Compound  System  Functional  Remark  Mean S-Sr ICOHP (added S bonded to 3 Sr and 2 Ti, with at least one of those over 0.6 Å above it) [eV]  Mean S-Sr bond order ICOBI (added S bonded to 3 Sr and 2 Ti, with at least one of those over 0.6 Å above it)  Mean S-Ti ICOHP (added S bonded to 3 Sr and 2 Ti, with at least one of those over 0.6 Å above it) [eV]  Mean S-Ti bond order ICOBI (added S bonded to 3 Sr and 2 Ti, with at least one of those over 0.6 Å above it)
initially bare tetragonal SrTiO3(001), TiO2-ended, after replacing 9.9 O per nm² by S  A = 1.21 nm² per surface cell  r2SCAN+rVV10  a rebuilt layer, which a real surface needn't reach; from a provisional projection  -0.81  0.12  -2.83  0.56